DFT results

formula; space group; case; theory; remark; result
extra O atom at an interstitial site near the amorphous HfO2/amorphous Al2O3 interface; -; inside the amorphous Al2O3 film, 1.7 Å off interface 1, +2 state bonded to 2 aluminum and 1 hafnium, -2 state bonded to 3 aluminum; HSE06; "one site in one model; the glass itself may hold the carrier; the defect moves or rebonds away from this site; its depth differs with its charge; this method missed its lab check"; "(+2/+1) charge transition level above the a-HfO2 VBM 0.94 eV; separation between the amorphous HfO2 conduction-band edge and the +2/+1 trap level, EC − Et 4.61 eV; (+2/+1) charge transition level above the a-Al2O3 VBM 1.03 eV; separation between the amorphous Al2O3 conduction-band edge and the +2/+1 trap level, EC − Et 4.41 eV"
GaN (gallium nitride); -; Li_{i}–Li_{Ga}, charge 0, spin 1/2, about Cs symmetry, nucleus: Ga with 4 N at 1.91 to 1.97 Å and 1 Li at 2.62 Å, 1.97 Å from the atom with the most spin, mean of 2 alike; HSE06; the isotropic part lacks core polarization; "gallium-69 hyperfine parameter along the principal axis of weakest coupling -89.6 MHz; gallium-69 hyperfine parameter along the principal axis of second-strongest coupling -94.5 MHz; ⁶⁹Ga A-tensor eigenvalue of largest magnitude -95.7 MHz"
InP; F-43m; In vacancy at the In core of the Lomer edge dislocation, Burgers vector 1/2⟨110⟩, line along ⟨110⟩, glide plane (001), core structure: 5/7 ring, one defect per 16.7 Å of line; HSE06 on r2SCAN geometries; "the same calculation in r2SCAN missed its lab check in Si; may be much too strong, as the cell's other dislocations add to the shear; includes the potential of a charged line, which depends on the cell; the crystal between the cell's cores is strongly sheared; a neighbour fills the vacancy at the core or in the bulk"; binding energy to the dislocation in charge state +1 (positive = attractive) 2.38 eV
Ga-Zn-O in the amorphous phase (Ga:Zn at. ratio 2:1); -; "O atom (bonded to 3 Ga and 1 Zn; 3.48 Å from the defect) at interstitial H (charge +1; as a hydroxyl; nearest metals Ga at 2.5 Å, Ga at 2.6 Å, Ga at 2.7 Å, Zn at 2.9 Å and Ga at 2.9 Å)"; LAK on r2SCAN geometries; "such values missed their lab check; a learned potential made the glass; includes a lasting rearrangement of the glass"; ¹⁷O quadrupole coupling constant (C_Q) -3.25 MHz
amorphous In-Ga-Zn oxide (In:Ga:Zn = 2:1:2); -; "In atom (with a share of the trapped electrons; neighbours O at 2.20, 2.21, 2.28, 2.36 and 2.38 Å; nearest metal In at 2.85 Å; 2.12 Å from the defect) at an O vacancy holding one H (charge -1; as H on metal; the missing O was bonded to 2 In and 2 Zn; nearest metals In at 2.0 Å, Zn at 2.0 Å, In at 2.1 Å, Zn at 2.3 Å and Ga at 3.4 Å)"; r²SCAN; "a learned potential made the glass; it may ionize in a larger cell; metals trap two of the electrons, and in HSE06 such forms are almost never as stable as charge +1"; gain ΔNs in sphere-integrated s-state occupation, referenced to the same atom in the defect-free system 0.12
monoclinic hafnia; -; Nb_{Hf}–C_{O}, charge 0, spin 1/2, on the O site with 4 Hf at a mean 2.20 Å, about C1 symmetry, nucleus: Hf with 6 O at 2.03 to 2.25 Å and 1 C at 2.37 Å, 2.37 Å from the atom with the most spin; HSE06; this charge is never the stable one; "spin-up minus spin-down electron count in the atom's Voronoi cell 0.067 electrons; integrated s spin density inside the atomic PAW sphere 0.002 electrons; p-orbital spin population in the atom's PAW sphere 0.007 electrons; integrated d spin density inside the atomic PAW sphere 0.049 electrons"
unsupported (101) nanosheet comprising 6 cationic layers of t-ZrO2 (P42/nmc); -; indexed on a 3.6 × 3.6 × 5.2 Å cell, with 2 H2O taken up on each face, doped with 1 Si for Zr per 45 Å² cell, dopants in the second cation layer; r2SCAN+rVV10; this method missed its lab check; silicon segregation energy ΔE_seg (zero at the film center, negative = more stable) -0.453 eV per Si
N vacancy close to the GaN(0001)/Al2SiO5 interface; -; GaN side of interface 2, the N-face (000-1) of GaN facing Al2SiO5, 6.2 Å in, 4 Ga neighbours; HSE06; "one site in one model; shallow levels aren't counted"; "lowest-energy charge state with the Fermi level at the GaN valence band edge 3 e; stable charge state for the Fermi level at the GaN conduction band minimum -1 e"
shorted FeCAP made of (001)-oriented Pca21 ZrO2 and (111)-oriented, titanium-terminated TiN electrodes; -; 8 cation planes thick, rock-salt TiN strained to fit the film, abrupt single-domain model, polarization counted from cubic fluorite, with 1/2 O added for each outermost cation at its top interface, polarized toward the top interface; r2SCAN+rVV10; the same calculation in HSE06 missed its lab check; "electron SBH at the interface on the tail side of the polarization vector 0.90 eV; n-type Schottky barrier with polarisation pointing towards the interface 0.37 eV; hole Schottky barrier height with polarization pointing away from the interface 3.51 eV; p-type Schottky barrier with polarisation pointing towards the interface 4.04 eV"
reaction Ti(N(CH3)2)3(Cp)* → Ti(CH3NCH2)(N(CH3)2)2(Cp)* + H* on Si-terminated C54-TiSi2(111) precovered with 4.4 I per nm²; -; in-plane cell area 1.82 nm²; RPBE//rev-vdW-DF2; it binds differently on the clean surface; ΔEa,app (covered − clean), with gas-phase reference states 0.22 eV
ordered Mg0.125Zn0.875Se; F-43m; Sc_{Mg}, alloy with an ordered atomic arrangement; DD-RSH-CAM; -; "minimum Sc–Se interatomic distance in charge state +1 2.54 Å; scandium displacement from the lattice site in the +1 charge state 0.02 Å; minimum Sc–Se interatomic distance in charge state 0 2.61 Å; scandium displacement from the lattice site in the 0 charge state 0.01 Å"
amorphous SiO2 at a free-OH density of 1.4 nm⁻²; -; reaction Si(CF3COO)4* + 4 H* (on O) → Si vacancy holding 4 H + Si(CF3COO)4(g) at a top Si atom (originally bonded to 4 O), surface area of 1.45 nm² per cell; r2SCAN+rVV10; "not checked against measurements; a state is an ion pair, not a neutral adsorbed molecule; a state may be metastable; another Si also takes a fifth neighbour, which the equation doesn't show; crowded by its periodic images; one patch of a glass that a learned potential made; the site is in a strained three-membered ring; the surface is metastable, as it has a lower form"; E_des of the etch product 2.21 eV
MoP (molybdenum phosphide); P-6m2; Ta solute, rich limits from the elemental reference phases or the onset of spontaneous vacancy formation, neglecting secondary compound phases; PBEsol on r2SCAN geometries; "the same calculation in r2SCAN missed its lab check; this route is in doubt"; "equilibrium activation energy for diffusion by the Mo vacancy mechanism, relative to its most stable site (Mo-rich limit) 6.60 eV; Q (V_Mo mechanism, equilibrium, P-rich, from the most stable site) 5.07 eV"
P-4m2 phase of Si3Ge with boron substituted for 0.521% of its silicon atoms (1.9×10²⁰ dopants per cm³); -; ordered alloy, periodic array of neutral dopants, site next to 4 Si, undoped r2SCAN lattice, site symmetry -42m, no SOC; r²SCAN; "not checked against measurements; another form is close in energy, and other methods may prefer it"; "energy of the conduction valley at 0.33 along Γ→Z above the CBM, undoped host 0.189 eV; doping-induced change in the energy of the conduction valley at 0.33 of the way along Γ→Z relative to the CBM 0.008 eV"
unsupported 6-cation-layer Hf0.5Zr0.5O2 (001) slab cleaved from the antipolar Pbca phase; -; 10.0 × 5.2 × 5.1 Å indexing cell, Hf,Zr alternating planes, bare, 2 La_Hf with 1 V_O per 53 Å² cell, surface-cation-layer dopants; r2SCAN+rVV10; "not checked against measurements; the k-mesh can miss a band edge"; "ionization energy (IE) on the side nearer the dopant atoms 5.67 eV; ionization energy at the surface far from the dopants 7.07 eV; depth of the conduction band minimum below the vacuum level of the face near the dopants 2.11 eV; electron affinity of the far surface 3.51 eV; computed E_gap (counting any surface states) 3.56 eV"
Al(111) (clean); -; gain peak (mostly the symmetric C-H stretch of CH3 bonded to Si) in the infrared difference spectrum (after less before, reacting groups only, field normal to the surface, 20 cm-1 line width) of the step SiMe3(NMe2) → SiMe3* + NMe2*, in-plane cell area of 1.1 nm²; r2SCAN+rVV10; "such values missed their lab check in r2SCAN+rVV10; the product may have lower forms"; ω_harm 3001 cm⁻¹
In-Ga-O in the amorphous phase (In:Ga at. ratio 1:1); -; "O atom (bonded to 2 In and 1 Ga; 3.83 Å from the defect) at an O vacancy (charge +2; the missing O was bonded to 1 In and 2 Ga; nearest metals In at 2.2 Å, Ga at 2.4 Å, Ga at 2.8 Å, In at 2.9 Å and In at 3.4 Å)"; HSE06 on r2SCAN geometries; "such values missed their lab check; a learned potential made the glass; includes a lasting rearrangement of the glass"; ¹⁷O quadrupole coupling constant (C_Q) 5.27 MHz
Sc-doped polar orthorhombic ZrO2 (Pca2₁) with Sc on 12.5% of cation sites and charge-compensating vacancies on 3.12% of O sites; -; (111) thin film under 0% epitaxial strain, equal biaxial, one Zr28Sc4O62 SQS supercell, single-domain, Cartesian 1 along the longest lattice vector of the polar cell, 3 along +P with fluorite as the zero of polarization; r2SCAN+rVV10; "not checked against measurements; the polar phase is strongly distorted"; "elastic stiffness C11 305 GPa; elastic stiffness C22 388 GPa; elastic stiffness C33 398 GPa; elastic stiffness C23 133 GPa; elastic stiffness C13 98 GPa; elastic stiffness C12 138 GPa"
monoclinic zirconium dioxide; P21/c; Bi_{Zr}, charge 0, spin 1/2, about C1 symmetry, nucleus: O with 2 Zr at 2.05 to 2.14 Å and 1 Bi at 2.13 Å, 2.13 Å from the atom with the most spin; r2SCAN on HSE06 geometries; this charge is never the stable one; "quadrupolar coupling constant χ of oxygen-17 -3.93 MHz; spin-up minus spin-down electron count in the atom's Voronoi cell 0.104 electrons"
TaC (tantalum carbide); Fm-3m; Be diffusion by exchange with a vacancy, substitutional on the C site, paired with V_C; r²SCAN; -; "Bader charge of Be in the lowest-energy configuration 0.24 e; magnetic moment of Be in the lowest-energy state 0 μ_B; ΔV_rel (ground state) 1.9 Å³; shortest Be-Ta distance in the lowest-energy state 2.24 Å"
the aqueous oxidation of the Si-H bond of Si(SiH3)2(OH)-H (a cluster model of silicon) by ClO⁻; -; 3 further explicit waters, etchant at 1 mol/L, multistep oxidation; ωB97M-V/C-PCM//B3LYP-D4; this method missed its lab check; "relative Gibbs energy of the pre-reactive complex (25 °C, separated reactants as zero) 16.5 kJ/mol; Gibbs free energy change at 25 °C from the separated reactants to transition state 1 (Si-O bond-forming step) 26.9 kJ/mol; Gibbs free energy of the intermediate (adduct) relative to the separated reactants at 25 °C 18.9 kJ/mol; free energy of the second transition state with respect to the isolated reactants, H–O bond making, Si–H bond breaking and O–Cl bond breaking, 25 °C 65.9 kJ/mol; G_rel of the product complex (25 °C, reference: infinitely separated reactants) -411.2 kJ/mol"
a-InGaZnO (In:Ga:Zn = 3:2:1); -; "O atom (neighbours Ga at 1.82 Å (which has 4 O), Ga at 1.93 Å (4 O), In at 2.08 Å (5 O); 2.7 Å from the defect) at an O vacancy (charge +2; the missing O was bonded to 2 In and 1 Ga; nearest metals In at 2.0 Å, In at 2.4 Å, Ga at 2.6 Å, Ga at 3.0 Å and Ga at 3.4 Å), spectrum broadened by 1 eV, photon energies calibrated using the experimental ZnO peak"; r2SCAN with half a core hole; "such values missed their lab check; a learned potential made the glass"; "O K-edge absorption onset at a cross section of 0.25 Mb 532.63 eV; center of mass of the O K-edge XAS spectrum between 528 and 548 eV 538.89 eV; O K-edge XAS peak position (1st of 2 peaks) 535.0 eV; energy of the 2nd of 2 peaks in the O K-edge XANES 536.9 eV"
initially clean β-Si3N4(10-10) with 6.0 H/nm² adsorbed; -; surface area of 1.32 nm² per cell; r2SCAN+rVV10; a rebuilt layer, which a real surface needn't reach; "average Bader charge, before surface modification, on surface Si atoms that receive 1 added H 3.12 e; mean Bader charge of surface Si bonded to 1 added H, after modification 3.13 e; initial mean bond distance to back-bonded N neighbours, intact bonds, for surface Si that takes up 1 added H 1.666 Å; average backbond length to N after the modification for surface Si bound to 1 of the added H (intact backbonds only) 1.731 Å"
single Ge adatom on Ge(100)-(2×1), with one H on each dimer atom; -; -; r2SCAN+rVV10; not checked against measurements; adsorption energy referenced to the isolated gas-phase atom (negative if bound) -2.675 eV
Ta5N6; P63/mcm; H diffusing interstitially, highest TS for [001] diffusion, H–N coordination number 1; r²SCAN; "the real crystal is probably full of vacancies, unlike this ideal one; rough, from a coarse k-mesh"; relaxation volume 1.5 Å³
ruthenium(0001) carrying a quarter monolayer of oxygen in hcp hollows, (2×2); -; band of the umbrella of CH3 bonded to Al and Ru (one mode per cell) at the reacting site after the step AlMe3 → AlMe2* + Me*, in-plane cell area of 1.0 nm²; rev-vdW-DF2; "not checked against measurements; the product may have lower forms"; out-of-plane IR intensity per cell 0.7 km/mol
reaction (Cp)* → cyclo[CCHCHCHCH]* + H* on Mo/Si-terminated tetragonal MoSi2(110); -; -; RPBE//rev-vdW-DF2; -; activation barrier relative to the adsorbed reactant 0.93 eV
Ir; Fm-3m; solute Ru on the (111) surface, unreconstructed, with the B step (close-packed, with a triangular microfacet), on the vicinal (332) surface with terraces 12.5 Å wide, one Ru per 8.1 Å of step, with Ru in place of a step-edge Ir atom; PBEsol; converged only to about 0.04 eV; change in work function (Φ − Φ_clean) 0.11 eV
substitutional fluorine impurity (F_O) in amorphous In-Ga-Zn-O of composition In:Ga:Zn = 2:3:1; -; per-site values, averaged; HISS + transition-state theory with r2SCAN prefactors; "a learned potential made the glass; not checked against measurements; a lower hop is often missed; one hop doesn't show how mobile it is"; "log10 of the lowest-barrier hop rate per second, charge +1, F moving to another site, at 100 °C -9.8; log10 of the lowest-barrier hop rate per second, charge +1, F moving to another site, at 250 °C -3.2; log10 of the lowest-barrier hop rate per second, charge +1, F moving to another site, at 400 °C 0.4"
alpha-bismuth telluride; -; Co_{Bi}; r2SCAN+rVV10 with HSE06 band edges; "a charge may not be stable; a further charge may be stable; this method missed its lab check"; lower limit of the stable charge states -2 e
sinoite (disilicon dinitride oxide); -; N_{O}–B_{Si}, charge state +1, total spin 1/2, approximate point group C1; r2SCAN on HSE06 geometries; -; "integrated spin density summed over all B sites 0.00 electrons; integrated spin density summed over all N sites 0.95 electrons; integrated spin density summed over all O sites 0.01 electrons; integrated spin density summed over all Si sites 0.04 electrons"
amorphous Ga2O3 (a-Ga2O3); -; "Ga atom (bonded to 5 O; to 4 O without the defect; 2.56 Å from the defect) at interstitial H (charge -1; as a hydroxyl; nearest metals Ga at 2.5 Å, Ga at 2.6 Å, Ga at 3.1 Å, Ga at 3.1 Å and Ga at 3.2 Å)"; r²SCAN; "such values missed their lab check; a learned potential made the glass; metals trap two of the electrons; includes a lasting rearrangement of the glass"; "gallium-71 quadrupolar coupling C_Q -16.5 MHz; asymmetry ηQ of the quadrupole coupling tensor 0.63"